Simulation summary

## C at the Rh(111)/α-quartz SiO2(0001) coincidence interface with O-terminated SiO2, one impurity atom per 0.81 nm², near-coincidence match of 13:4 surface cells, in-plane rotation 13.9°, misfit accommodated by straining SiO2 -1.5% and -1.5%
r²SCAN results
remark: not checked against measurements; an idealized interface, with no sites tried inside the SiO2; the host has moments that may be an artifact; the fracture surfaces are metastable; the bare oxygen-rich face may have a lower form
free-surface segregation energy from an interstitial site in bulk Rh (negative if bound) (solute on the Rh fracture surface): -1.35 eV

## O-doped Rh Σ5 (210)[001] symmetric tilt grain boundary (fcc), 1 solute atom per 0.81 nm²
r²SCAN results
remark: not checked against measurements; the host has moments that may be an artifact
free-surface segregation energy from an interstitial site in bulk Rh (negative if bound) (solute at its most stable site on either fracture surface): -3.40 eV

## N impurity at the coincidence interface of (111)-oriented Rh and (0001)-oriented Ti, solute coverage 1 atom per 1.00 nm², 16:13 coincidence cell, 13.9° rotation, Ti strained 1.6% and 1.6%
r²SCAN results
remark: not checked against measurements; an idealized interface, with no sites tried inside the Ti; a lower, rearranged form isn't counted; the conductor would break within itself first
free-surface segregation energy from an interstitial site in bulk Rh (negative if bound) (solute on the Rh fracture surface): -2.23 eV

## O at the coincidence interface of Rh(111) with bcc Ta(110), one solute atom per 0.75 nm², matched at 6:5 surface cells, rotated by 19.5°, Ta strained by -0.4% and -2.4%
r²SCAN results
remark: not checked against measurements; an idealized interface, with no sites tried inside the Ta; the host has moments that may be an artifact; the conductor would break within itself first
free-surface segregation energy from an interstitial site in bulk Rh (negative if bound) (solute on the Ta fracture surface): -6.21 eV

## B at the coincidence interface of Rh(111) with Si-terminated 3C-SiC(111), one solute atom per 0.75 nm², matched at 4:3 surface cells, rotated by 30°, SiC strained by 0.7% and 0.7%
r²SCAN results
remark: not checked against measurements; an idealized interface, with no sites tried inside the SiC; a lower, rearranged form isn't counted; the conductor would break within itself first; includes a transfer of charge that parted faces wouldn't have
free-surface segregation energy from an interstitial site in bulk Rh (negative if bound) (solute on the SiC fracture surface): -0.36 eV

## interfacial H in the Rh(111)/Si3N4(0001) coincidence interface (beta polymorph of Si3N4), one impurity atom per 1.56 nm², near-coincidence match of 25:3 surface cells, in-plane rotation 30°, misfit accommodated by straining Si3N4 2% and 2%
r²SCAN results
remark: not checked against measurements; an idealized interface, with no sites tried inside the Si3N4; the host has moments that may be an artifact
free-surface segregation energy from an interstitial site in bulk Rh (negative if bound) (solute on the Rh fracture surface): -0.86 eV

## N at the coincidence interface of Rh(111) with N-terminated wurtzite AlN(000-1), one impurity atom per 0.75 nm², near-coincidence match of 4:3 surface cells, in-plane rotation 30°, misfit accommodated by straining AlN -0.1% and -0.1%
r²SCAN results
remark: not checked against measurements; an idealized interface, with no sites tried inside the AlN
free-surface segregation energy from an interstitial site in bulk Rh (negative if bound) (solute on the Rh fracture surface): -2.22 eV

## O impurity at the coincidence-matched Rh(111)/bilayer-graphene heterointerface, area per solute 0.81 nm², commensurate at 13:16 surface cells, twist angle of 13.9°, in-plane strains of -1.6% and -1.6% in the graphene
r2SCAN+rVV10 results
remark: not checked against measurements; an idealized interface, with no sites tried inside the graphene; the host has moments that may be an artifact
free-surface segregation energy from an interstitial site in bulk Rh (negative if bound) (solute on the Rh fracture surface): -3.33 eV